DFT results

HfO8SiSn2 (Immm), (001) face, d_slab = 10.0 Å; HSE03; electron affinity 4.8 eV
barium palladium germanide BaPdGe2 (R-3m), (11-20) face, d_slab = 12.8 Å; vdW-DF3-opt1; theoretical band-gap energy 0.0 eV
palladium sulfide Pd3S2 (R32), (10-11) face, d_slab = 4.4 Å; PET-MAD-S 1.6 (machine-learned potential); surface energy σ 0.6 J m-2
AsIn3Sb2 (Cmc21); DFT (r2SCAN); average volume per atom 27 Å^3/atom